Computed values

Crystal & System & Functional & Remark & Result \\
\hline
chlorine-terminated Si(111) surface & reaction H(g) + Cl* → HCl(g) (abstraction by a radical) at a surface Si atom, 1.15 nm² cell & HSE06-D3(BJ)//r2SCAN+rVV10 with a CCSD(T) cluster correction & not checked against measurements & adsorption energy before reaction (negative if bound) -0.02 eV; reaction energy (from the separated reactants to the separated products) -0.41 eV; reaction energy (from the separated reactants to the adsorbed products, before desorption) -0.64 eV; desorption energy of the gaseous product 0.24 eV \\
a-SiO$_{2}$ surface, OH coverage 4.1 nm⁻² & etch step (*O)3Si(OH) + HF(g) → (*O)2SiF(OH) + *OH (HF breaking the Si-O back bond), at a site where one Si atom starts bonded to O at 1.59, O at 1.61, O at 1.64, O at 1.65 Å, 1.45 nm² cell & ωB97M-V//r2SCAN+rVV10 & not checked against measurements; one patch of a glass that a learned potential made; one site of one small amorphous model; the surface is metastable, as it has a lower form & adsorption energy before reaction (negative if bound) -0.62 eV; reaction energy (from the separated reactants to the product) -0.15 eV; reaction energy (from the separated reactants to the product, at the best site found) -1.39 eV \\